First-principles data

r2SCAN+D3(BJ) gives Ir4P4Te3S [R3] (+3% biaxial strain in the (0001) plane) a mean atomic volume of 18.3 Å3/atom.
HSE predicts that B3As2Sb [Imm2] (-1.5% uniaxial strain along [010]) has a theoretical energy gap of 1.56 eV.
GGA-PBEsol gives tetragonal Rh₅InAl₄ [#123] a formation enthalpy of -0.96 eV/atom.
optPBE-vdW gives monoclinic CsBeCl₃ [#12] a formation enthalpy of -1.97 eV/atom.
HSE gives tetragonal Al₂SiS [#122] a theoretical energy gap of 1.78 eV.
HSE gives hexagonal zinc monoxide (ZnO) [#186] (under biaxial strain of -1% in the (11-20) plane) (remark: without LO-TO splitting) a highest optical phonon frequency at Γ of 584 1/cm.
HSE gives trigonal Ta₂TiCo₉ [#164] (under biaxial strain of +1.5% in the (0001) plane) a mean atomic volume of 11.6 Å3/atom.
MACE-MPA-0 (machine-learned potential) predicts that tetragonal Mg₅SSe₄ [#139] has a formation enthalpy of -1.27 eV/atom.
HSE12s gives monoclinic MgCdRh₂Ge [#8] an average DOS within approximately ±0.4 eV of the Fermi level of 0.346 states/eV per atom and a ΔE_mix vs. Immm Mg₂Rh₂Ge and Immm Cd₂Rh₂Ge of -2.435 meV/atom.
r2SCAN+SOC gives orthorhombic SrIr₂Ge₂ [#69] a mean atomic volume of 19.0 Å3/atom.
GGA-PBEsol gives orthorhombic calcium indium oxide (CaIn₂O₄) [#63] (under biaxial strain of +1.5% in the (100) plane) a lowest ω_opt(Γ) (< 0 if imaginary) of 49.68 1/cm.
r²SCAN predicts that Zr3InN [Pmmm] has a lattice constant a of 3.340 Å, a b-axis lattice constant of 4.390 Å, a c-axis length of 6.390 Å, a density of 7.133 g cm⁻³ and a mean nearest-neighbor separation of 2.423 Å.
MACE-MPA-0 (machine-learned potential) predicts that tetragonal MgAg₂SnTe₄ [#82] has a lowest ω_opt(Γ) (< 0 if imaginary) of 31.33 1/cm.
BLYP predicts that spinel magnesium orthogermanate (uniaxial strain ε = +1.5% along [001]) has an E_strained − E_unstrained of 1.402 meV/atom and a σ_uniaxial (tensile > 0) of 2.810 GPa.
MS-PBEl predicts that Os4Si3Ge [R3] has a formation enthalpy of -0.18 eV/atom.
GGA-PBEsol predicts that rhombohedral LiAgF₂ [#166] (remark: without LO-TO splitting) has a highest optical phonon frequency at Γ of 485 1/cm.
r²SCAN predicts that monoclinic Li₂HgSiS₃Se [#8] has a formation enthalpy of -0.96 eV/atom.
HSE predicts that tetragonal LaRhAl₄Si₂ [#123] (remark: without LO-TO splitting) has a highest optical phonon frequency at Γ of 459 1/cm.
HSE gives monoclinic SrTiF₅ [#15] a mean atomic volume of 16.7 Å3/atom.
BEEF-vdW gives monoclinic MnRh₂ [#12] (remark: not the ground state; doubtful: it includes the strain energy of another functional's geometry) a formation enthalpy of -0.12 eV/atom.
rVV10 gives SnPt2Se6 [C2/m] an incompressibility of 43 GPa.
HSE predicts that cubic TaNiCo₄ [#216] has a theoretical energy gap of 0.00 eV.
HSEsol predicts that Rb2Cu2HfS4 [C222] (+1.5% uniaxial strain along [001]) (remark: doubtful: the k-points may have missed a band edge, or a crossing of bands) has a theoretical energy gap of 3.17 eV.
LDA (VWN) predicts that antiperovskite Ni₃InN has an average DOS within approximately ±0.2 eV of the Fermi level of 0.399 states/eV per atom.